Y2ScAlO6 [P-6m2]
functional: AM05
cell volume per atom: 12.6 Å3/atom

NaLiH2 [P4/mmm], (001) plane strained biaxially by -2%
functional: GW (G₀W₀@PBE)
calculated band-gap energy: 5.68 eV

Cu3Al [Pmmn], -2% biaxial strain in the (001) plane
functional: EAM (force field)
remark: doubtful: it relaxed to a cell whose proportions differ from the given one's by over 8%
cell volume per atom: 11.6 Å3/atom

AgCu2Al [R-3m], at 8 GPa
functional: optB88-vdW
electronic density of states near the Fermi level (within about 0.2 eV): 0.261 states/eV per atom